DFT results

Within r2SCAN+rVV10, the etch step (*Ge)(*GeH)GeCl2 → the surface without it + GeCl2(g) (GeCl2 leaving; once the site has reacted with 1 HCl) on Ge(110), with one H on each top Ge atom (1.36 nm² cell) (remark: not checked against measurements) is found to have a reaction energy (to the adsorbed products, before desorption) of 0.40 eV.
Within r2SCAN+rVV10//rev-vdW-DF2, the step RuF* + H* → Ru* + HF* on the Al/Ru-terminated RuAl(110) surface (remark: this method puts whole depositions too far uphill; the slab's lower magnetic state isn't used) is found to have a reaction energy (each species adsorbed separately) of 1.62 eV.
Within r2SCAN+rVV10//rev-vdW-DF2, the reaction Si2H6* + Br* → SiH3SiH2* + HBr* on Mo(321) precovered with 6.3 Br per nm² (1.11 nm² cell) (remark: not checked against measurements; an adsorbed state may be short-lived; it may split as it lands; the layer rearranges into a higher form than its reference, and a lower one may exist) is found to have a reaction energy (each species adsorbed separately) of 0.89 eV.
Within RPBE//rev-vdW-DF2, the reaction Ir(MeCp)* + O* → Ir* + cyclo[C(CH3)CH(O)CHCHCH]* on Ir(100) (remark: this method puts whole depositions too far uphill) is found to have a reaction energy (each species adsorbed separately) of 1.39 eV.
the reaction SiH2OCH(CH3)2* → SiHOCH(CH3)2* + H* on Si/Ti-terminated Ti5Si3(0001) was studied in optB88-vdW//rev-vdW-DF2 (remark: not checked against measurements; the program warned about an electronic state), where its reaction energy (each species adsorbed separately) equals -0.72 eV.
The reaction C2H4(g) → C2H4* (addition to dangling bonds; one C atom bonds to each site) at the two atoms of one dimer (bare Si and bare Si) on 3C-SiC(001)-2×1, otherwise covered with H (1.52 nm² supercell) was studied in r2SCAN+rVV10 (remark: not checked against measurements), where its reaction energy (from the separated reactants to the product) equals -2.89 eV.
the decomposition of SiH3Cl* to SiH3* + Cl* over silicon-terminated tetragonal MoSi2(112) with preadsorbed fluorine (16.9 atoms/nm²) (supercell area of 1.24 nm²) was studied in rev-vdW-DF2 (remark: not checked against measurements; the surface itself rearranges; the layer rearranges into a higher form than its reference, and a lower one may exist; the layer has a lower arrangement that the search missed; may include a further rebuilding of the surface), where its reaction energy (each species adsorbed separately) equals 1.35 eV.
Al(CH3)3Cl(a) → Al(CH3)3(a) + Cl(a) on the Rh(100) facet was studied in rev-vdW-DF2 (remark: this method puts whole depositions too far uphill), where its reaction energy (each species adsorbed separately) equals -1.46 eV.
the reaction SiH3CH3* → SiH2CH3* + H* on Si-terminated NiSi2(111) precovered with 1.7 PF3 per nm² (1.15 nm² cell) was studied in r2SCAN+rVV10//rev-vdW-DF2 (remark: not checked against measurements; an adsorbed state may be short-lived), where its reaction energy (each species adsorbed separately) equals -1.00 eV.
The etch step *TaF4 + *F → TaF5(g) (the Ta is an adatom, and takes F from the terrace) on Ta(110) with 0.8×10¹⁴ cm⁻² F adsorbed on the terrace (1.23 nm² supercell) was studied in rev-vdW-DF2//r2SCAN+rVV10 (remark: not checked against measurements), where its reaction energy (to the adsorbed product in its lowest form found) equals 1.17 eV.
Within RPBE//r2SCAN+rVV10, the etch step (*NH)(*O)Si(OH)2 + H2O(g) → (*O)Si(OH)3 + *NH2 (H2O breaking the Si-N back bond, with a neighbouring group of the surface as the proton's relay; once the site has reacted with 1 H2O) on non-crystalline Si2N2O with functional groups at areal densities of 1.7 nm⁻² (NH2), 3.4 nm⁻² (OH) and 3.4 nm⁻² (NH) (at the Si atom initially coordinated to three O at 1.62, 1.63 and 1.66 Å and one N at 1.71 Å, breaking the 1.71 Å bond, 1.18 nm² supercell) (remark: not checked against measurements; its edge-sharing tetrahedra may be unusually reactive; one patch of a glass that a learned potential made; one site of one small amorphous model; the surface is metastable, as it has a lower form) is found to have a reaction energy (from the separated reactants to the product) of 1.33 eV.
the reaction Al(N(CH3)2)I2* → AlI2* + N(CH3)2* on Al/Cu-terminated θ-CuAl2(101) was studied in rev-vdW-DF2 (remark: this method puts whole depositions too far uphill), where its reaction energy (each species adsorbed separately) equals 0.40 eV.
the reaction AlH(Me-amd)* → AlH* + Me-amd* on Al-terminated Ni2Al3(10-11) (Me-amd: N,N'-dimethylacetamidinate) was studied in RPBE//rev-vdW-DF2 (remark: this method puts whole depositions too far uphill), where its reaction energy (each species adsorbed separately) equals -0.52 eV.
CHC* dissociation to C2* + H* on the (110) face of Al-terminated D0₂₃ (ZrAl3-type) ZrAl3 was studied in optB88-vdW//rev-vdW-DF2 (remark: not checked against measurements), where its reaction energy (each species adsorbed separately) equals 0.32 eV.
the reaction Pt(CH2)(CH3)(cod)* → Pt(CH3)(cod)* + CH2* on Pt(111) (cod: 1,5-cyclooctadiene) was studied in rev-vdW-DF2 (remark: this method puts whole depositions too far uphill; an adsorbate's ring lies on the surface, and has nearly left its metal), where its reaction energy (each species adsorbed separately) equals -0.35 eV.
The reaction Al(CH3)2* + H* → AlCH3* + CH4(g) (elimination from an adsorbed fragment; the group's CH3 leaves with the other site's H) at two bonded surface atoms (In-H and N-Al(CH3)2) on otherwise unpassivated InN(10-10) surface (1.61 nm² supercell) was studied in rev-vdW-DF2//r2SCAN+rVV10 (remark: not checked against measurements; the initial surface has a lower form; the surface rearranged as it relaxed), where its reaction energy (to the separated products) equals -0.39 eV and its reaction energy (to the adsorbed products, before desorption) equals -0.55 eV.
The ligand transfer F* + CH3COOH → CH3COO* + HF, which hands CH3COO to a top Hf atom (originally bonded to 5 F and 3 O) on fluorinated m-HfO2(-111) with 18.3 F/nm² (1.31 nm² supercell) was studied in r2SCAN+rVV10 (remark: not checked against measurements; other bonds change too; the ligand ends on another atom; the starting site has a lower form; the surface is metastable, as it has a lower form), where its reaction energy (from the separated reactants to the separated products) equals -0.63 eV.
The reaction CH3* + H* → CH4(g) (recombinative desorption) at two bonded surface atoms (In-CH3 and Sb-H) on otherwise unpassivated InSb(110) surface (1.80 nm² supercell) was studied in rev-vdW-DF2//r2SCAN+rVV10 (remark: not checked against measurements), where its reaction energy (to the separated products) equals -0.78 eV, its reaction energy (to the adsorbed products, before desorption) equals -0.92 eV and its desorption energy of the gaseous product equals 0.14 eV.
Within optB88-vdW//rev-vdW-DF2, the reaction Ni(EtCp)2* + H* → Ni(EtCp)* + EtCpH* on Ni/Si-terminated NiSi(010) (axes b < a < c) (EtCpH: 1-ethylcyclopentadiene) (remark: this method puts whole depositions too far uphill) is found to have a reaction energy (each species adsorbed separately) of -2.36 eV.
Within ωB97M-V//r2SCAN+rVV10, the reaction NH3(g) → NH2* + H* (dissociative adsorption; NH2 goes to the Ga atom and H to the N atom) at two bonded surface atoms (bare Ga and bare N) on bare GaN(10-10) with an in-plane strain of −1.5% (1.28 nm² supercell) (remark: not checked against measurements; a state may be no true minimum) is found to have a reaction energy (from the separated reactants to the product) of -2.05 eV.
Within RPBE//r2SCAN+rVV10, the reaction O-H* + O-Fe(iPr-amd)* → (O)2Fe* + HiPr-amd (later ligand exchange; following O-H* + Fe(iPr-amd)2 → O-Fe(iPr-amd)* + HiPr-amd; the grafted Fe is bonded to one O of the surface; iPr-amd = N,N'-diisopropylacetamidinato) on amorphous SiO2 with an areal OH density of 4.1 groups/nm² (1.45 nm² supercell) (remark: not checked against measurements; may be largely strain; one patch of a glass that a learned potential made) is found to have a reaction energy (to the separated products) of 0.31 eV, a reaction energy (to the adsorbed products, before desorption) of -0.34 eV and a desorption energy of the gaseous product of 0.65 eV.
Within RPBE//rev-vdW-DF2, the reaction Mo(Cp)* + H* → Mo* + CpH* on Mo/N-terminated β-Mo2N(001) (remark: this method puts whole depositions too far uphill) is found to have a reaction energy (each species adsorbed separately) of 1.37 eV.
Within r2SCAN+rVV10, the reaction Si-O + NH3 → Si-NH2 + H-O of one molecule with one Si-O bond in Y2Si2O7 with an amorphous structure (mean value for 3 representative bonds) (remark: this method missed its lab check on reaction energies; a learned potential made the glass; the search is unsure in glasses with a metal; at some sites it includes a lasting rearrangement of the glass) is found to have a reaction energy (from the free gas and the empty glass, negative if favourable) of 1.29 eV.
Within rev-vdW-DF2, the reaction SiHBr3* → SiBr3* + H* on Si/Ti-terminated C54-TiSi2(131) (axes a < b < c) (remark: not checked against measurements) is found to have a reaction energy (each species adsorbed separately) of -1.45 eV.